Simulation summary

* beta-K2SO4-type Cs2ZnCl4, (001) slab, Cs termination above 2 Cl, from the bulk band edges: r2SCAN+rVV10 electron affinity 1.20 eV
* Na2CeSb2S6 in C2/m, N on S's site, site 8j at 0.24 0.17 0.73, in the growth that favours it most: r2SCAN+rVV10 with HSE06 band edges (remark: further charges may be stable) formation energy with the Fermi level at midgap 2.76 eV
* SrO2 in Pnma, N on O's site, site 4c at 0.37 0.25 0.57, in equilibrium with the phases into which the crystal would decompose: r2SCAN with HSE06 band edges E_form at the VBM (q = +1) 1.96 eV, E_form at the VBM (q = 0) 2.52 eV, E_form at the VBM (q = -1) 5.73 eV
* CaBi6V4O20 in P-1, La on Ca's site, in the growth that favours it most: r2SCAN with HSE06 band edges (remark: further charges may be stable) formation energy with the Fermi level at midgap -0.76 eV
* PdU2S4 in Fdd2, (121) slab, S termination above Pd2US: r2SCAN electron work function 4.22 eV
* A15 Nb3In, (100) slab, Nb termination above Nb2In and, on the other side, Nb2In termination above Nb: r2SCAN mean specific surface energy 2.02 J/m2, mean direction-averaged surface stress (tensile positive) 2.5 N/m
* Ti2GeSi3 in C2221, (130) slab, Ti2GeSi3 termination above Ti2GeSi3: r2SCAN out-of-plane displacement of outer germanium atoms (positive away from the slab centre) 0.07 Å, out-of-plane displacement of outer silicon atoms (positive away from the slab centre) -0.10 Å, out-of-plane displacement of outer titanium atoms (positive away from the slab centre) -0.07 Å
* β-Ga2O3 in C2/m, vacancy-carbon pair (v_O–C_O): r2SCAN (remark: the host may rearrange around C_O–v_O(+4); the host may rearrange around C_O(+2)) complex binding energy (isolated defects minus complex) for C_O^2+ + v_O^2+ → (C_O-v_O)^4+ -0.45 eV